Task: estimate the DFT-r2SCAN result for RuBiO4 (P21/c) (remark: without LO-TO splitting).
Answer: highest phonon wavenumber at q = 0 (without LO–TO splitting) 657 1/cm

Q: What does MACE-MPA-0 (machine-learned potential) give for PtCu₂Al (F4̄3m, #216) (remark: without LO-TO splitting)?
A: The highest phonon wavenumber at q = 0 (without LO–TO splitting) is 260 1/cm.

Q: What does DFT-PBEsol give for CaScTiPt2 (I-4m2) (remark: without LO-TO splitting)?
A: The highest phonon wavenumber at q = 0 (without LO–TO splitting) is 293 1/cm.

Task: estimate the DFT-PBEsol result for Hf2CuGe2 (C2/m) (remark: without LO-TO splitting).
Answer: highest phonon wavenumber at q = 0 (without LO–TO splitting) 275 1/cm